compound	case	functional	remark	log10(R_Ru(0001)/R_SiO₂) for uptake at 250 °C	log10(R_Ru(0001)/R_SiO₂) for uptake at 350 °C
bare Ru(0001) versus amorphous SiO2 with 4.1 OH per nm²	initial uptake of (2,4-dimethylpentadienyl)(ethylcyclopentadienyl)ruthenium after the inhibitor aniline (100 Pa; a layer with a one-molecule gap in each cell wherever it stays), precursor at 10 Pa	transition-state theory on optB88-vdW//r2SCAN+rVV10 (no better than guessing on published processes)	r2SCAN+rVV10 missed its lab check on sticking probabilities; first steps on ideal surfaces, not a film's selectivity; one patch of a glass that a learned potential made; the slab has a lower form; this approach missed its lab check on selectivity; uptake on Ru(0001) may be too high; uptake on SiO2 is rough	4.3	3.4